{"compound": "La3SnO", "space_group": "Pm-3m", "system": "+1.6% biaxial strain in the (001) plane, other dimensions held", "method": "r2SCAN meta-GGA", "remark": "without LO-TO splitting", "highest optical phonon frequency at Γ [cm^-1]": 327}
{"compound": "CsLiHgF6", "space_group": "P312", "method": "MS0", "formation enthalpy [eV per atom]": -1.8}